Computed values

With HSE06-D3(BJ)//r2SCAN+rVV10, we obtain for the etch step (*Si)3Si• + FNO(g) → (*Si)3SiF + NO(g) (the dangling bond taking F from FNO) on slab of Si(111) whose top-layer atoms are each capped with one H (1.15 nm² cell) (remark: this method missed its lab check on barriers; no saddle was found; other bonds change too; semilocal DFT tends to lower or remove radicals' barriers) a ΔE_overall (maximum of later-state minus earlier-state energy, incl. desorption) of 0.48 eV.